Within a mean-field microkinetic model on RPBE//rev-vdW-DF2 (worse than guessing on published processes), thermal ALD of Rh on Rh(211) from Rh(acac)3, then H2 (doses: 10 Pa for 2 s then 100 Pa for 10 s, with 5 s purges, acac: acetylacetonate) (remark: this model missed its lab check; every site acts as a step edge in the model; the model has no sink for the precursor's carbon, so any that stays limits growth; saturation is unsure, as dense layers rebuild the surface; no growth of Rh; that may be false, as this functional puts deposition too far uphill) is found to have a net Rh deposition per ALD cycle at 100 °C of 0.00 atoms/nm², a net Rh deposition per ALD cycle at 200 °C of 0.00 atoms/nm², a net Rh deposition per ALD cycle at 300 °C of 0.00 atoms/nm² and a net Rh deposition per ALD cycle at 400 °C of 0.00 atoms/nm².